C11H13NO (P21) / r²SCAN+rVV10 / number of electrons in occupied 2p states per N atom: 3.3 / occupied N 2p band centre relative to the VBM: -4.40 eV
Ca2MgAu4Al3 (P-4m2) / r²SCAN / number of electrons in occupied 5d states per Au atom: 9.7 / Au 5d-band center vs. E_F (occupied states): -5.37 eV / number of electrons in occupied 3p states per Al atom: 2.8 / Al 3p-band center vs. E_F (occupied states): -3.02 eV
PdFe2KI8 (P-1) / r²SCAN+U+rVV10 / number of electrons in occupied 5p states per I atom: 5.4 / occupied I 5p band centre relative to the VBM: -1.96 eV
Ag2NiLa8 (C2/m) / r²SCAN / number of electrons in occupied 4d states per Ag atom: 9.7 / Ag 4d-band center vs. E_F (occupied states): -5.11 eV
CrVTi (Amm2) / r²SCAN / number of electrons in occupied 3d states per Ti atom: 2.8 / Ti 3d-band center vs. E_F (occupied states): -1.03 eV / number of electrons in occupied 3d states per V atom: 4.0 / V 3d-band center vs. E_F (occupied states): -1.27 eV / number of electrons in occupied 3d states per Cr atom: 5.3 / Cr 3d-band center vs. E_F (occupied states): -1.51 eV
InCaTlCl6 (P-31c) / r²SCAN+rVV10 / number of electrons in occupied 3p states per Cl atom: 5.5 / occupied Cl 3p band centre relative to the VBM: -1.84 eV
Ga2Ir2MgSc (P-3m1) / r²SCAN / number of electrons in occupied 3d states per Sc atom: 1.9 / Sc 3d-band center vs. E_F (occupied states): -2.54 eV / number of electrons in occupied 5d states per Ir atom: 8.2 / Ir 5d-band center vs. E_F (occupied states): -2.86 eV / number of electrons in occupied 4s states per Ga atom: 1.2 / Ga 4s-band center vs. E_F (occupied states): -7.46 eV
Ni2Pt8Zn (C2/m) / r²SCAN / number of electrons in occupied 3d states per Ni atom: 8.7 / Ni 3d-band center vs. E_F (occupied states): -2.22 eV / number of electrons in occupied 5d states per Pt atom: 9.0 / Pt 5d-band center vs. E_F (occupied states): -3.49 eV / number of electrons in occupied 3d states per Zn atom: 10 / Zn 3d-band center vs. E_F (occupied states): -7.30 eV
Ti8AlSb2 (C2/m) / r²SCAN / number of electrons in occupied 3d states per Ti atom: 3.0 / Ti 3d-band center vs. E_F (occupied states): -1.33 eV / number of electrons in occupied 3p states per Al atom: 2.7 / Al 3p-band center vs. E_F (occupied states): -2.40 eV / number of electrons in occupied 5s states per Sb atom: 1.6 / Sb 5s-band center vs. E_F (occupied states): -10.37 eV
Mo3Zn2O8 (P6_3mc) / r²SCAN+U / number of electrons in occupied 3d states per Zn atom: 9.9 / occupied Zn 3d band centre relative to the VBM: -4.94 eV / number of electrons in occupied 4d states per Mo atom: 3.9 / occupied Mo 4d band centre relative to the VBM: -3.38 eV / number of electrons in occupied 2p states per O atom: 5.0 / occupied O 2p band centre relative to the VBM: -3.82 eV
V3Mo2Ru (P4/mmm) / r²SCAN / number of electrons in occupied 3d states per V atom: 3.8 / V 3d-band center vs. E_F (occupied states): -2.12 eV / number of electrons in occupied 4d states per Mo atom: 5.4 / Mo 4d-band center vs. E_F (occupied states): -2.43 eV / number of electrons in occupied 4d states per Ru atom: 7.3 / Ru 4d-band center vs. E_F (occupied states): -3.31 eV
Co2NiSe6 (C2/m) / r²SCAN+rVV10 / number of electrons in occupied 3d states per Ni atom: 8.6 / Ni 3d-band center vs. E_F (occupied states): -2.64 eV / number of electrons in occupied 3d states per Co atom: 7.7 / Co 3d-band center vs. E_F (occupied states): -1.68 eV / number of electrons in occupied 4p states per Se atom: 4.3 / Se 4p-band center vs. E_F (occupied states): -3.54 eV